First-principles data

Calculations on hole carriers in cubic ruthenium ditelluride with r2SCAN + spin-orbit coupling (remark: The undoped crystal's own electrons and holes change the coefficient by 10 μV/K or more up to 10¹⁸ per cm³ at 300 K, up to 10²⁰ at 600 K and up to 10²¹ at 900 K, and the second set's often at heavier doping and lower temperature too. Those values, of which some even have their sign reversed, hang on the gap, and on giving electrons and holes the same relaxation time. r2SCAN usually makes a gap too narrow. HSE06 gives these bands a gap of 0.72 eV) yield a thermoelectric power at 900 K and a carrier density of 1e+18 cm⁻³ of -118 uV/K, a thermoelectric power at 900 K and a carrier density of 1e+19 cm⁻³ of -112 uV/K, a thermoelectric power at 900 K and a carrier density of 1e+20 cm⁻³ of 14 uV/K and a thermoelectric power at 900 K and a carrier density of 1e+21 cm⁻³ of 266 uV/K.

Calculations on electrons in the conduction band of tetragonal B2C2Ca (I4/mcm, tetragonal) with r2SCAN + spin-orbit coupling (remark: The undoped crystal's own electrons and holes change the coefficient by 10 μV/K or more up to 10¹⁸ per cm³ at 600 K and up to 10¹⁹ at 900 K, and the second set's often at heavier doping and lower temperature too. Those values hang on the gap, and on giving electrons and holes the same relaxation time. r2SCAN usually makes a gap too narrow. HSE06 gives these bands a gap of 0.98 eV) yield a thermoelectric power at 900 K and a carrier density of 1e+18 cm⁻³ of -71 uV/K, a thermoelectric power at 900 K and a carrier density of 1e+19 cm⁻³ of -367 uV/K, a thermoelectric power at 900 K and a carrier density of 1e+20 cm⁻³ of -265 uV/K and a thermoelectric power at 900 K and a carrier density of 1e+21 cm⁻³ of -115 uV/K.

With r2SCAN + spin-orbit coupling, we obtain for electrons in the conduction band of β-BiKSe2 (remark: The undoped crystal's own electrons and holes change the coefficient by 10 μV/K or more up to 10¹⁸ per cm³ at 900 K, and the second set's often at heavier doping and lower temperature too. Those values hang on the gap, and on giving electrons and holes the same relaxation time. r2SCAN usually makes a gap too narrow. HSE06 gives these bands a gap of 1.17 eV) a thermoelectric power at 900 K and a carrier density of 1e+18 cm⁻³ of -433 uV/K, a thermoelectric power at 900 K and a carrier density of 1e+19 cm⁻³ of -328 uV/K and a thermoelectric power at 900 K and a carrier density of 1e+20 cm⁻³ of -153 uV/K.

Calculations on electrons in Ca2TiO4 (Fddd) with r2SCAN + spin-orbit coupling yield a thermoelectric power at 900 K and a carrier density of 1e+18 cm⁻³ of -594 uV/K, a thermoelectric power at 900 K and a carrier density of 1e+19 cm⁻³ of -396 uV/K, a thermoelectric power at 900 K and a carrier density of 1e+20 cm⁻³ of -208 uV/K and a thermoelectric power at 900 K and a carrier density of 1e+21 cm⁻³ of -69 uV/K.

Calculations on electrons in the conduction band of orthorhombic BaCuS3Y (Cmcm, orthorhombic) with r2SCAN + spin-orbit coupling yield a thermoelectric power at 900 K and a carrier density of 1e+18 cm⁻³ of -584 uV/K, a thermoelectric power at 900 K and a carrier density of 1e+19 cm⁻³ of -387 uV/K, a thermoelectric power at 900 K and a carrier density of 1e+20 cm⁻³ of -198 uV/K and a thermoelectric power at 900 K and a carrier density of 1e+21 cm⁻³ of -62 uV/K.

With HSE06 + spin-orbit coupling, we obtain for hole carriers in monoclinic AsAuO3 (C2/m, monoclinic) a thermoelectric power at 900 K and a carrier density of 1e+18 cm⁻³ of -84 uV/K, a thermoelectric power at 900 K and a carrier density of 1e+19 cm⁻³ of 42 uV/K, a thermoelectric power at 900 K and a carrier density of 1e+20 cm⁻³ of 224 uV/K and a thermoelectric power at 900 K and a carrier density of 1e+21 cm⁻³ of 85 uV/K.

Calculations on holes in Mg4ZnO5 (C2/m) with HSE06 + spin-orbit coupling yield a thermoelectric power at 900 K and a carrier density of 1e+18 cm⁻³ of 839 uV/K, a thermoelectric power at 900 K and a carrier density of 1e+19 cm⁻³ of 641 uV/K, a thermoelectric power at 900 K and a carrier density of 1e+20 cm⁻³ of 443 uV/K and a thermoelectric power at 900 K and a carrier density of 1e+21 cm⁻³ of 248 uV/K.

Calculations on hole carriers in rhombohedral ordered CdTe0.75Se0.25 (R3m, rhombohedral) with HSE06 + spin-orbit coupling yield a thermoelectric power at 900 K and a carrier density of 1e+18 cm⁻³ of 544 uV/K, a thermoelectric power at 900 K and a carrier density of 1e+19 cm⁻³ of 366 uV/K, a thermoelectric power at 900 K and a carrier density of 1e+20 cm⁻³ of 193 uV/K and a thermoelectric power at 900 K and a carrier density of 1e+21 cm⁻³ of 88 uV/K.

With r2SCAN + spin-orbit coupling, we obtain for electrons in the conduction band of triclinic C12H12CdCl2N2O2 (P-1, triclinic) a thermoelectric power at 900 K and a carrier density of 1e+18 cm⁻³ of -710 uV/K, a thermoelectric power at 900 K and a carrier density of 1e+19 cm⁻³ of -512 uV/K, a thermoelectric power at 900 K and a carrier density of 1e+20 cm⁻³ of -313 uV/K and a thermoelectric power at 900 K and a carrier density of 1e+21 cm⁻³ of -111 uV/K.

Calculations on hole carriers in double perovskite Ba2O6UZn with HSE06 + spin-orbit coupling yield a thermoelectric power at 900 K and a carrier density of 1e+18 cm⁻³ of 795 uV/K, a thermoelectric power at 900 K and a carrier density of 1e+19 cm⁻³ of 597 uV/K, a thermoelectric power at 900 K and a carrier density of 1e+20 cm⁻³ of 398 uV/K and a thermoelectric power at 900 K and a carrier density of 1e+21 cm⁻³ of 202 uV/K.

Calculations on electrons in C4H12N12Na2O6 (C2/m) with HSE06 + spin-orbit coupling (remark: The electrons are so heavy that they may hop rather than move in bands, which the calculation assumes) yield a thermoelectric power at 900 K and a carrier density of 1e+18 cm⁻³ of -757 uV/K, a thermoelectric power at 900 K and a carrier density of 1e+19 cm⁻³ of -559 uV/K, a thermoelectric power at 900 K and a carrier density of 1e+20 cm⁻³ of -359 uV/K and a thermoelectric power at 900 K and a carrier density of 1e+21 cm⁻³ of -148 uV/K.

With HSE06 + spin-orbit coupling, we obtain for electrons in the conduction band of cubic B3Ca4LiN6 (Im-3m, cubic) a thermoelectric power at 900 K and a carrier density of 1e+18 cm⁻³ of -523 uV/K, a thermoelectric power at 900 K and a carrier density of 1e+19 cm⁻³ of -326 uV/K and a thermoelectric power at 900 K and a carrier density of 1e+20 cm⁻³ of -148 uV/K.

Calculations on electrons in the conduction band of antifluorite dimagnesium carbide with r2SCAN + spin-orbit coupling (remark: The undoped crystal's own electrons and holes change the coefficient by 10 μV/K or more up to 10¹⁸ per cm³ at 900 K, and the second set's often at heavier doping and lower temperature too. Those values hang on the gap, and on giving electrons and holes the same relaxation time. r2SCAN usually makes a gap too narrow. HSE06 gives these bands a gap of 1.39 eV) yield a thermoelectric power at 900 K and a carrier density of 1e+18 cm⁻³ of -542 uV/K, a thermoelectric power at 900 K and a carrier density of 1e+19 cm⁻³ of -374 uV/K and a thermoelectric power at 900 K and a carrier density of 1e+20 cm⁻³ of -187 uV/K.

Calculations on hole carriers in monoclinic holmium niobate (HoNbO4) (C2/c, monoclinic) with DFT-HSE06 yield a thermoelectric power at 900 K and a carrier density of 1e+18 cm⁻³ of 802 uV/K, a thermoelectric power at 900 K and a carrier density of 1e+19 cm⁻³ of 604 uV/K, a thermoelectric power at 900 K and a carrier density of 1e+20 cm⁻³ of 407 uV/K and a thermoelectric power at 900 K and a carrier density of 1e+21 cm⁻³ of 221 uV/K.

Calculations on electrons in the conduction band of orthorhombic GeIn3O6 (Cmc2_1, orthorhombic) with HSE06 + spin-orbit coupling yield a thermoelectric power at 900 K and a carrier density of 1e+18 cm⁻³ of -3 uV/K, a thermoelectric power at 900 K and a carrier density of 1e+19 cm⁻³ of -3 uV/K, a thermoelectric power at 900 K and a carrier density of 1e+20 cm⁻³ of -3 uV/K and a thermoelectric power at 900 K and a carrier density of 1e+21 cm⁻³ of 1 uV/K.

With r2SCAN + spin-orbit coupling, we obtain for electrons in TmBi2O4I (P4/mmm) a thermoelectric power at 900 K and a carrier density of 1e+18 cm⁻³ of -474 uV/K, a thermoelectric power at 900 K and a carrier density of 1e+19 cm⁻³ of -280 uV/K and a thermoelectric power at 900 K and a carrier density of 1e+20 cm⁻³ of -111 uV/K.